{"formula": "gaseous W(vtms)(CO)4", "case": "name: tetracarbonyl(vinyltrimethylsilane)tungsten", "xc": "G0W0@ωB97X-D3(BJ)//ωB97X-D3(BJ)", "remark": "not checked against measurements", "binding energy of occupied level 13 counted down from the HOMO, degenerate levels counted once [eV]": 14.9, "binding energy of occupied level 14 counted down from the HOMO, degenerate levels counted once [eV]": 15.0, "binding energy of occupied level 15 counted down from the HOMO, degenerate levels counted once [eV]": 15.1, "binding energy of occupied level 16 counted down from the HOMO, degenerate levels counted once [eV]": 15.2, "binding energy of occupied level 17 counted down from the HOMO, degenerate levels counted once [eV]": 15.4, "binding energy of occupied level 18 counted down from the HOMO, degenerate levels counted once [eV]": 15.6}
{"formula": "near-interface O vacancy in SiO2/Si(001)", "case": "0.0 Å into the Si from interface 1, total charge 0, reaction: among the atoms of Si-Si + HCl, a step that breaks Si-Si and Cl-H and forms Si-H, Si-H and Si-Cl", "xc": "HISS + transition-state theory with a kT/h prefactor", "remark": "one path at one site in one model; a more direct path may be much lower; not checked against measurements", "common logarithm of the forward rate coefficient in s⁻¹, with zero-point correction, at 125 °C": -2.1, "common logarithm of the forward rate coefficient in s⁻¹, with zero-point correction, at 400 °C": 4.2, "log10 k_r (s⁻¹, ZPE-corrected, T = 125 °C)": 6.0, "log10 k_r (s⁻¹, ZPE-corrected, T = 400 °C)": 9.0}